CaF2 (space group Fm-3m, No. 225), migration of the Co interstitial, path: the lowest for long-range travel, charge +1; DFT (PBEsol) (remark: the supercell may bias an open shell's anisotropy; not checked against measurements); dE_m/dε for in-plane biaxial strain, (001) plane (ε > 0 in tension, min. over orientations) -121 meV/%; dE_m/dε for in-plane biaxial strain, (001) plane (ε > 0 in tension, max. over orientations) -87 meV/%; lower limit over orientations of the slope of hopping barrier versus tensile strain, uniaxial loading along [110] -105 meV/%; highest change in migration barrier per unit tensile strain over all orientations, uniaxial stress along [110] 60 meV/%
rutile GeO2, migration of the Mo interstitial, path: the lowest for long-range travel along one line, charge +2; DFT (PBEsol) (remark: a rival form or path lies close; the supercell may bias an open shell's anisotropy; not checked against measurements); strain derivative of the migration barrier for biaxial strain in the (001) plane (tensile positive) -83 meV/%; lower limit over orientations of the slope of hopping barrier versus tensile strain, uniaxial loading along [100] -52 meV/%; highest change in migration barrier per unit tensile strain over all orientations, uniaxial stress along [100] 11 meV/%